Computed values

- polar orthorhombic (Pca21) Hf0.5Zr0.5O2 with La on 12.5% of the cation sites and compensating vacancies on 3.12% of the O sites, coherently strained (111) film, 0% biaxial, disorder represented by one Hf14Zr14La4O62 quasirandom cell, single ferroelectric domain, 1-axis long, 3-axis parallel to the fluorite-referenced polarization: DFT (r2SCAN) (remark: not checked against measurements) elastic modulus C44 67 GPa, elastic modulus C55 56 GPa, elastic modulus C66 76 GPa
- interstitial H near the interface of HfO2/SiO2 on Si0.75Ge0.25(001) strained to Si, 0.5 Å into the Si0.75Ge0.25 from interface 4, the lower (001) face of Si0.75Ge0.25 against SiO2, bonded to 1 Si at charge +1, bonded to 1 Si at charge -1: hybrid DFT (HSE06) (remark: one site in one model) total spin magnetization in charge state 0 1 μB, shortest bond length of the H atom, to Si, charge state 0 1.504 angstrom, IAO partial charge on H (charge state 0) -0.16 e, largest local magnetic moment by Hirshfeld analysis, on Si, charge state 0 0.39 μB
- thermal (plasma-free) ALD of Mo on Mo(110), Mo(CO)6 + (CH3)2NNH2 chemistry, doses: 10 Pa for 2 s then 100 Pa for 10 s, with 5 s purges: a mean-field microkinetic model on optB88-vdW//rev-vdW-DF2 (worse than guessing on published processes) (remark: this model missed its lab check; the model has no sink for the precursor's carbon, so any that stays limits growth; saturation is unsure, as dense layers rebuild the surface; no growth of Mo, with solid C favoured; that may be false, as this functional puts deposition too far uphill; the precursor alone deposits more if its residues can form a compound; a gap in growth may be false, as a full layer can jam in the model) net Mo loading per cycle at T = 300 °C 0.00 atoms/nm²
- hydrogen-free silicon oxycarbide glass with 9 atomic percent carbon (simulated as Si42C10O64), reaction Si-C + H2 → Si-H + H-C of one molecule with one Si-C bond, at one 1.89 Å bond picked as typical, with the attacked Si bonded to 2 O and 2 C, and the leaving C to 4 Si at angles of 84°, 103° and 112° to the bond, with the molecule beside it, before it reacts: r2SCAN+rVV10 (remark: the glass is a bond-switching model) QTAIM charge of the attacked Si center 3.02 e, AIM charge on the departing carbon atom -2.69 e, QTAIM charge of the molecule's attacking H atom 0.00 e, net Bader charge on the transferring H 0.00 e
- W-substitutional Rh in freestanding ML 2H-WS2: r2SCAN+rVV10 (remark: not checked against measurements) formation energy of the uncharged defect relative to face-centred cubic rhodium and body-centred cubic tungsten 3.79 eV
- gas-phase ion-pair formation e⁻ + HtBu-amd → (CH3)3CNHC(CH2)NC(CH3)3⁺ (rearranged) + H⁻ + e⁻, parent molecule: N,N'-di-tert-butylacetamidine: PBE0-D3(BJ)//ωB97X-D3(BJ) (remark: not checked against measurements) thermochemical onset at 0 K 9.06 eV
- gas-phase dissociative ionization e⁻ + Se(iPr)Cl → Se(iPr) + Cl⁺ + 2 e⁻: ωB97M-V//ωB97X-D3(BJ) (remark: not checked against measurements) thermochemical onset at 0 K 15.70 eV
- pristine Cu(111), reaction HfCp(NMe2)3 → Hf(C5H5)(NMe2)2* + NMe2* (HfCp(NMe2)3 = (cyclopentadienyl)tris(dimethylamido)hafnium) at a full inhibitor layer of CF3COOH (bound by CF3COOH → C2O2F3* + ½ H2; 6.1 per nm²), surface cell area 1.48 nm²: rev-vdW-DF2//r2SCAN+rVV10 (remark: not checked against measurements; a lower path may exist; from a constrained structure, not a true saddle; the adsorbed precursor is ionized, so this holds only at about one per cell; the inhibitors move aside, over an unknown barrier) barrier height measured from the adsorbed state 6.39 eV
- SrTiO3 perovskite, fully strained epitaxial (110) film on SrIrO3, monoclinic Cc phase: r2SCAN+rVV10 (remark: not checked against measurements; its symmetry isn't settled) total-energy difference (strained minus stress-free cell) 10.0 meV per formula unit, mean biaxial stress (negative if compressive) 2.9 GPa, biaxial epitaxial strain η (negative = compressive, positive = tensile) 0.94 %
- SiOCH model surface of methylated a-SiO2 (2.8 Si-CH3/nm², 1.4 OH/nm²), reaction O-H* + HfCp2Me2 → O-Hf(C5H5)Me2* + CpH (HfCp2Me2 = bis(cyclopentadienyl)dimethylhafnium), 1.45 nm² supercell, gas pressure 10 Pa: transition-state theory on r2SCAN+rVV10 (remark: this method missed its lab check on sticking probabilities; one patch of a glass that a learned potential made; the slab may have a lower form; with estimated vibrations) common logarithm of the net per-site reaction rate in s⁻¹ at 150 °C, competition from other reactions ignored -8.2, common logarithm of the net per-site reaction rate in s⁻¹ at 250 °C, competition from other reactions ignored -7.2, common logarithm of the net per-site reaction rate in s⁻¹ at 350 °C, competition from other reactions ignored -6.5, common logarithm of the net per-site reaction rate in s⁻¹ at 450 °C, competition from other reactions ignored -6.0
- aqueous C7H5O2⁻, singlet; ligand, in any protonation state: benzoate: ωB97M-V/SMD//B3LYP-D4 with 12 explicit outer waters mean IAO-derived total charge carried by the outer-shell waters -0.30 e
- amorphous SiOCN with 11% H (modelled as Si40O40N18C10H14), one NO molecule, at one cell's lowest site, centred 3.13 Å from the nearest atom of the undisturbed glass, closest contact N to H 2.80 Å, at rest: r2SCAN+rVV10 (remark: the glass is a bond-switching model; the search can miss sites where the gas takes an electron or reacts) highest harmonic frequency of the guest (host atoms fixed) 1990 cm⁻¹, rigid-host harmonic frequency ω of guest mode 2 (in descending order of frequency) 110 cm⁻¹, 3rd highest guest harmonic frequency in the frozen-host approximation 80 cm⁻¹, 4th highest harmonic normal-mode frequency of the gas species with the glass network fixed 60 cm⁻¹, 5th highest harmonic normal-mode frequency of the gas species with the glass network fixed 50 cm⁻¹